Computed values

With r²SCAN+rVV10, we obtain for the Cd$_3$MgSe$_4$ (110) surface in P-43m, cubic (Cd$_2$Se$_2$ termination above MgCdSe$_2$, from the bulk band edges) an ionization potential of 6.25 eV.